First-principles data

crystal, space group, case, theory, remark, result
ordered CaTe₀.₅Se₀.₅, P4/mmm, -, PBEsol, -, elastic Debye temperature 284.5 K
TaSiC2, R3m, "(11-20) surface, 4.8 Å film", r2SCAN, -, surface energy 2.04 J/m2
Na₃WN₃, Cc, "cadmium incorporated on the sodium sublattice (site 4 of 6), substitution level 1/12", PET-MAD-S 1.6 (machine-learned potential), -, substitution energy 1.02 eV
wurtzite ZnO, P63mc, "neutral O vacancy, 36-atom cell, O-rich", PBE, -, formation energy 3.74 eV
Ti2AgCu, P4mm, -, EAM (force field), doubtful: it relaxed to a cell whose proportions differ from the given one's by over 8%; without LO-TO splitting, highest zone-center phonon 264 cm-1
InAlO₃, R3c, -, HSE06@PBE, -, theoretical band gap 4.07 eV
AlGa₂N₃(101̄0), P3̄m1, 5.2 Å thick film, PBE, -, work function 5.15 eV
Al₃NPAs, P3m1, -, HSEsol, -, theoretical gap between filled and empty levels 0.065 eV
CdZrCSe(112̄0), P3m1, 8.0 Å thick film, PW91, -, theoretical smallest direct gap 1.099 eV
MoC, -, "(11-20) film, about 7 Å thick, with Si for the outermost C", PBE, -, density of states within about 0.2 eV of the Fermi level 0.588 states/eV per atom
GeSi₂C₂Sn, Cm, -, MS2, -, theoretical band gap 0.00 eV
MoPt2-type VPt2, Immm, "(010) surface, 7.6 Å film", PBEsol, -, density of states within about 0.2 eV of the Fermi level 1.125 states/eV per atom